formula  space group  case  method  remark  VBM depth below vacuum [eV]
zinc beryllium selenide ZnBe₃Se₄  #121  (102) slab  r²SCAN  -  6.2
calcium gadolinium oxide CaGd₄O₇  #2  (01-1) slab  r²SCAN  -  5.6
terbium copper telluride TbCu₃Te₃  #58  (101) slab  r²SCAN  4f levels left out  4.8
scandium gallium oxide ScGaO₃  #185  (11-20) slab  r²SCAN  -  6.7
PtGeSe (010) surface  #29  -  r²SCAN+rVV10  -  5.6
Ag₂MgGeTe₄ (001) surface  #121  -  r²SCAN+rVV10  -  5.2
barium hexatitanate (100) surface  #2  -  r²SCAN  -  7.4
K₂Zn₃SiP₄ (001) surface  #72  -  r²SCAN  -  2.0
barium zinc oxide Ba₂ZnO₃  #15  (010) slab  r²SCAN+rVV10  -  2.4
barium lutetium telluride BaLu₂Te₄  #62  (100) slab  r²SCAN+rVV10  -  4.4
K2CuTaSe4  Fddd  (001) surface  r²SCAN  -  4.7
cadmium platinum fluoride CdPtF₆  #148  (01-12) slab  r²SCAN  -  8.5